crystal  space group  system  method  result
GaTe  -  two-dimensional structure, under an in-plane biaxial strain of +1.6%  PBE  avg. NN distance r_NN 2.601 angstrom; distance between the outermost atomic planes 4.968 angstrom; shortest Ga nearest-neighbour distance 2.479 angstrom; longest Ga bond length in the first coordination shell 2.722 angstrom
AlBAs2  Cm  under biaxial strain of +1.5% in the (001) plane, other dimensions fixed  PBEsol  avg. NN distance r_NN 2.152 angstrom; shortest As nearest-neighbour distance 1.963 angstrom; longest As bond length in the first coordination shell 2.634 angstrom
ilmenite NaSbO3  R-3  +2.4% biaxial strain in the (0001) plane, other dimensions held  PBE  avg. NN distance r_NN 2.109 angstrom; shortest Sb nearest-neighbour distance 2.039 angstrom; longest Sb bond length in the first coordination shell 2.063 angstrom
TlGaSSe  -  sheet  PBE  avg. NN distance r_NN 2.560 angstrom; distance between the outermost atomic planes 5.101 angstrom; cell length a 3.892 angstrom; average Tl-site bond length (4 nearest neighbors) 2.678 angstrom
high quartz (SiO2)  -  [11-20] axis strained by +2%, remaining dimensions unchanged  PBE  avg. NN distance r_NN 1.630 angstrom; shortest Si nearest-neighbour distance 1.629 angstrom; longest Si bond length in the first coordination shell 1.634 angstrom
Eu2OTe  R-3m  [11-20] axis strained by +2.4%, remaining dimensions unchanged  PBE  avg. NN distance r_NN 2.763 angstrom; shortest O nearest-neighbour distance 2.629 angstrom; longest O bond length in the first coordination shell 2.720 angstrom
V2LiNaO4  P-3m1  with the lattice vectors of NaLiNb2O4  PBE  avg. NN distance r_NN 2.144 angstrom; average V-site bond length (6 nearest neighbors) 2.089 angstrom
AgCaAs  P63/mmc  with the lattice vectors of CaAuAs  PBEsol  avg. NN distance r_NN 2.757 angstrom; average Ag-site bond length (3 nearest neighbors) 2.533 angstrom
Bi8AuSb  C222  with the lattice vectors of AuSn8Sb  PBE  avg. NN distance r_NN 2.976 angstrom; average Bi-site bond length (6 nearest neighbors) 3.182 angstrom
Sn2Si3C2Ge3  R3m  under biaxial strain of +2.4% in the (0001) plane, other dimensions fixed  PBEsol  avg. NN distance r_NN 2.227 angstrom; shortest Sn nearest-neighbour distance 2.186 angstrom; longest Sn bond length in the first coordination shell 2.318 angstrom
TiHfSr2O6  Amm2  under biaxial strain of -3% in the (001) plane, other dimensions fixed  PBE  avg. NN distance r_NN 2.064 angstrom; shortest Hf nearest-neighbour distance 1.997 angstrom; longest Hf bond length in the first coordination shell 2.039 angstrom
GaIn5PAs5  P3m1  under biaxial strain of +1.5% in the (0001) plane, other dimensions fixed  PBEsol  avg. NN distance r_NN 2.591 angstrom; shortest P nearest-neighbour distance 2.559 angstrom; longest P bond length in the first coordination shell 2.606 angstrom